Computed values

When orthorhombic NbO8RuSr4 in Cmmm is calculated with r2SCAN, the calculated minimum direct band gap is 0.20 eV.
When BaCeS3 in Pnma is calculated with HSE06, the calculated minimum direct band gap is 2.21 eV, the bandgap calculated with spin–orbit coupling (SOC) is 2.04 eV and the calculated min. direct gap (incl. SOC) is 2.08 eV.
When trigonal BaCd2PSb in P3m1 is calculated with HSE06, the calculated minimum direct band gap is 0.30 eV, the bandgap calculated with spin–orbit coupling (SOC) is 0.09 eV and the calculated min. direct gap (incl. SOC) is 0.09 eV.
We ran HSE06 on rhombohedral RbRhSe2 in R-3m and found that its calculated minimum direct band gap is 1.86 eV and its bandgap calculated with spin–orbit coupling (SOC) is 1.75 eV.
When monoclinic ordered Sr0.5Ca0.5O2 in C2/m is calculated with GW (G0W0 from r2SCAN), the calculated minimum direct band gap is 5.78 eV, the VBM quasiparticle weight Z is 0.77, the Z(CBM) is 0.81, the bandgap calculated with spin–orbit coupling (SOC) is 5.64 eV and the calculated min. direct gap (incl. SOC) is 5.78 eV.
When monoclinic AmAu2O16S4 in C2/m is calculated with r2SCAN, the calculated minimum direct band gap is 0.57 eV and the bandgap calculated with spin–orbit coupling (SOC) is 0.59 eV.
We ran HSE06 on cubic PSe3Ti3 in I4132 and found that its calculated minimum direct band gap is 0.36 eV, its bandgap calculated with spin–orbit coupling (SOC) is 0.18 eV and its calculated min. direct gap (incl. SOC) is 0.36 eV.
When orthorhombic F7Pu2Rb in Cmmm is calculated with r2SCAN, the calculated minimum direct band gap is 1.12 eV and the bandgap calculated with spin–orbit coupling (SOC) is 0.75 eV.
We ran HSE06 on CaZnBi in C2/m and found that its calculated minimum direct band gap is 0.56 eV and its bandgap calculated with spin–orbit coupling (SOC) is 0.00 eV.
We ran r2SCAN on trigonal As2In2O7Rb2 in P-3m1 and found that its calculated minimum direct band gap is 3.45 eV.
We ran HSE06 on triclinic C15H12N4O in P-1 and found that its calculated minimum direct band gap is 3.21 eV and its bandgap calculated with spin–orbit coupling (SOC) is 3.21 eV.
When NH4F in P-43m is calculated with HSE06, the calculated minimum direct band gap is 8.93 eV and the bandgap calculated with spin–orbit coupling (SOC) is 8.91 eV.